Simulation summary

formula; symmetry; system; experiment; functional; remark; result
orthorhombic La-Ni-Sn compound LaNiSn; Pnma; -; -; DFT-r2SCAN; -; "ρ_calc 7.81 g/cm3; decomposition energy (negative if stable) 3 meV/atom; cohesive energy 4.60 eV per atom"
h⁺ in MgO at +0.2% and +2% strain; -; -; -; HSE with exact exchange tuned to Koopmans' condition for each design; -; "polaron self-trapping energy 0.366 eV; energy barrier for hopping 0.130 eV; optical ionization energy 1.78 eV; residual energy E_res once the hole has left 0.000 eV"
InAs–GaAs alloy (47% GaAs) with carbon doping of 10^16.1 cm⁻³, grown at 500 °C (anion share 0.6, hydrogen pressure 10^−1 bar) and post-annealed at 400 °C; -; -; -; VASP (PBEsol with hybrid band edges); an upper limit; solid solubility as log10(atoms/cm³) 10.00
Mg2PoTe; I-42d; -; -; evGW0 from PBE; -; minimum direct band gap (evGW0) 3.14 eV
MgSeO3; Pnma; -; -; DFT-r2SCAN; -; "G 61.8 GPa; Young's modulus E 152 GPa"
Ac2RuGa; Pmmn; -; -; r2SCAN+rVV10; -; "ρ_calc 9.23 g/cm3; decomposition energy (negative if stable) 0 meV/atom; cohesive energy 4.73 eV per atom; N(EF) 0.76 per eV per atom"
trigonal BIBO; P-3; no spin; BiB3O6 (C2): density = 4.896 g/cm³; DFT-r2SCAN; -; "ρ_calc 4.54 g/cm3; cohesive energy 6.05 eV per atom"
tetragonal Ca2Sb (calcium antimonide); I4/mmm; (001) face; -; DFT-PBE; -; E_vac − EF 2.65 eV
Si:Ga (N_Ga = 10^20.1 cm⁻³, T_growth = 1200 °C); -; -; -; our DFT code (r2SCAN); -; "log10 of the p-type carrier density in 1/cm³ 20.10; solute supersaturation Δμ -0.228 eV"
orthorhombic potassium hydrogen fluoride; Pnnm; -; -; r2SCAN+rVV10; -; decomposition energy (negative if stable) 30 meV/atom
C15 LuRh2; Fd-3m; -; -; DFT-PBE; -; "ρ_calc 12.11 g/cm3; decomposition energy (negative if stable) -58 meV/atom; cohesive energy 5.94 eV per atom; N(EF) 0.56 per eV per atom"
orthorhombic Ba2Cu7Se6 (barium copper selenide); Amm2; element: Cu, temperature: 600, vacancies: 0; -; PET-MAD corrected by r2SCAN, by classical dynamics; -; "logarithm of the copper tracer diffusion coefficient D* (or its upper limit) in the pristine crystal at 600 K -5.84 log₁₀ of cm²/s; Arrhenius barrier E_act for Cu diffusion in the ideal crystal, by MD with a DFT-corrected force field 0.32 eV"